DFT results

thermal ALD of Rh on Rh(111) from Rh(CH2CHCH2)(CO)2, then O2, then NH3, doses: 10 Pa for 2 s then 100 Pa for 10 s then 100 Pa for 10 s, with 5 s purges by a mean-field microkinetic model on r2SCAN+rVV10//rev-vdW-DF2 (worse than guessing on published processes) (remark: this model missed its lab check; depends on steps whose barriers are unknown; the model has no sink for the precursor's carbon, so any that stays limits growth; the slab's lower magnetic state isn't used; no growth of Rh, with solid C favoured; that may be false, as this functional puts deposition too far uphill) → net GPC (Rh, 100 °C) 0.00 atoms/nm²